Compound & Space group & System & Theory & Remark & ²⁷Al Fermi contact coupling A_iso [MHz] & b(²⁷Al) = (A∥ − A_iso)/2 [MHz] \\
\hline
wurtzite AlN & P63mc & Fe on Al's site, charge 0, spin 5/2, about C3v symmetry, nucleus: Al with 4 N at 1.89 to 1.90 Å, 4.97 Å from the atom with the most spin & PBEsol on HSE06 geometries & the isotropic part lacks core polarization & 0.61 & 0.22 \\